Simulation summary

Task: estimate the r²SCAN result for CsAgP2O6 [P21/c].
Answer: closest P–O contact distance 1.49 Å, closest Ag–O contact distance 2.32 Å and closest Cs–O contact distance 3.01 Å

Task: estimate the r²SCAN result for Y2RhSnSi [C2/m, #12].
Answer: closest Rh–Si contact distance 2.43 Å, closest Rh–Sn contact distance 2.86 Å, closest Y–Si contact distance 2.91 Å and closest Y–Rh contact distance 2.93 Å

Task: estimate the r²SCAN result for LaNi2Rh3 [P6/mmm, #191].
Answer: closest Ni–Rh contact distance 2.51 Å and closest La–Ni contact distance 3.03 Å

Q: What does r2SCAN+U give for Ba2MnMoO6 [R-3m]?
A: The closest Mo–O contact distance is 1.92 Å, the closest Mn–O contact distance is 2.04 Å and the closest Ba–O contact distance is 2.83 Å.